Computed values

Formula; Theory; Remark; Result
adsorbed PF3 on Ni/Si-terminated NiSi(111); rev-vdW-DF2; -; "d(P_ads–Ni_surf), shortest 2.10 Å; F-P bond length of the adsorbed species 1.58 Å"
adsorbed P2 on Al/Ni-terminated NiAl(110); rev-vdW-DF2; some starts fell apart, so it may be short-lived; "d(P_ads–Ni_surf), shortest 2.21 Å; d(P_ads–Al_surf), shortest 2.46 Å; d_P–P of the adsorbed species 2.21 Å"